Compound; System; Functional; Remark; Result
surface reaction CO2(a) → CO(a) + O(a) on Mo(110) at a pre-existing CO coverage of 7.1 nm⁻²; lateral cell area: 1.12 nm²; harmonic transition-state theory on RPBE//rev-vdW-DF2; "any barrier to entering the layer is left out; no saddle, as the path falls straight to the products"; log10 of the probability of reaction per impinging gas molecule at 300 °C, provided the layer does not block it -4.3
BH2F* → BHF* + H* on Ru(0001); -; harmonic transition-state theory on rev-vdW-DF2; "this method missed its lab check on barriers; a reactant or product has no intact minimum"; log10 of the reaction probability per incident gas molecule at 300 °C 0.0
dissociation of adsorbed CH3CH(CH3)OH into adsorbed CH3C(CH3)OH and H on CO-precovered Rh(111) (9.9 CO per nm²); lateral cell area: 1.01 nm²; harmonic transition-state theory on r2SCAN+rVV10//rev-vdW-DF2; "the same calculation in rev-vdW-DF2 missed its lab check on clean surfaces' barriers; the barrier may be too low, as DFT didn't follow the whole path; any barrier to entering the layer is left out; the slab's lower magnetic state isn't used; may be too fast, as any rise to the separated fragments isn't counted"; log10 of the probability of reaction per impinging gas molecule at 300 °C, provided the layer does not block it -1.7